Simulation summary

An ordered monolayer of the phosphonic acid C4H11O3P (R-PO(OH)2 → RPO3H* + ½ H2, R = butyl) on clean Pt(111) single-crystal surface (packing density 5 molecules/nm², 1 per supercell) was studied in rev-vdW-DF2 (remark: this kind of calculation missed its lab check; includes a rearrangement of the surface), where its monolayer thickness d between the uppermost atoms of the uncoated substrate and of the molecules, neglecting H equals 7.5 angstrom.
An ordered monolayer of the thiol C11H24S (R-SH → RS* + H*, R = undecyl, H* on a surface anion) on bare AlN(10-10) (2.59 molecules per nm², 2 per cell) was studied in rev-vdW-DF2 (remark: this kind of calculation missed its lab check), where its monolayer thickness d between the uppermost atoms of the uncoated substrate and of the molecules, neglecting H equals 8.3 angstrom.